Computed values

AlBe2GaP6Si2 (P1, no. 1)
functional: HSE
ρ_calc: 2.785 g/cc
average nearest-neighbour interatomic distance: 2.208 Å
lattice parameter a: 6.366 Å
b: 6.368 Å
unit-cell parameter c: 7.076 Å
average distance from the P site to its 4 nearest neighbors: 2.262 Å

CsIrS2 (P63/mmc, no. 194)
functional: HSE
theoretical minimum direct band gap: 2.383 eV
hole conductivity effective mass (directional harmonic mean): 0.797 m_e
arithmetic mean of the Voigt and Reuss shear moduli: 44.34 GPa
E_Hill: 111.4 GPa
C11: 172.7 GPa
C12: 56.84 GPa

Ce2Pd4CuGa3 (P-4m2)
functional: mBEEF
theoretical band-gap energy: 0.0 eV

K2CdGe (Cmcm)
functional: MVS
hole conductivity effective mass (directional harmonic mean): 0.952 m_e